Crystal & Space group & System & Method & Remark & Result \\
\hline
4H-carborundum & - & antisite C on the Si sublattice adjacent to F replacing C, hk pair with h on the Si sublattice and k on the C sublattice, net magnetic moment 1 μB when the charge is 0 and 0 μB when it is -1 & HSE06 + one-dimensional multiphonon theory & from an extrapolated curve; other routes probably dominate; such values missed their lab check badly, and real capture can be far faster & direct MPE hole capture cross section at 300 K (initial charge -1) 1.1e-23 cm²; direct MPE hole capture cross section at 150 K (initial charge -1) 3.1e-24 cm²; direct MPE hole capture cross section at 450 K (initial charge -1) 8.1e-23 cm²; direct multiphonon hole capture coefficient at 300 K for the defect in charge state -1 1e-16 cm³/s; local Arrhenius activation energy of the cross-section for capturing a hole at charge -1, near 300 K 0.10 eV \\
ordered Hf$_{0.5}$Zr$_{0.5}$O$_{2}$ & Pc & La replacing Zr, total magnetic moment 2 μB for q = +1 and 1 μB for q = 0 & HSE06 + one-dimensional multiphonon theory & the same atoms are lower as another defect; the host also self-traps holes; from an extrapolated curve; such values missed their lab check badly, and real capture can be far faster & direct MPE hole capture cross section at 300 K (initial charge 0) 2.8e-15 cm²; direct MPE hole capture cross section at 150 K (initial charge 0) 1.9e-15 cm²; direct MPE hole capture cross section at 450 K (initial charge 0) 3.5e-15 cm²; direct multiphonon hole capture coefficient at 300 K for the defect in charge state 0 2.1e-08 cm³/s; local Arrhenius activation energy of the cross-section for capturing a hole at charge 0, near 300 K 0.02 eV \\